DFT results

When ErNiB4 (I4/mmm) is calculated with r2SCAN meta-GGA, the interband ε<sub>2</sub> at 0.5 eV is 46, the interband ε<sub>2</sub> at 0.75 eV is 40, the interband ε<sub>2</sub> at 1 eV is 23, the interband ε<sub>2</sub> at 1.25 eV is 21, the interband ε<sub>2</sub> at 1.5 eV is 21 and the interband ε<sub>2</sub> at 2 eV is 17. When Cs<sub>3</sub>CmSb<sub>2</sub>O<sub>6</sub> (P-3m1) is calculated with r2SCAN meta-GGA, the m<sub>e</sub>* in the ab plane is 1.3 m_0 and the effective mass of electrons along the crystallographic c axis is 4.6 m_0.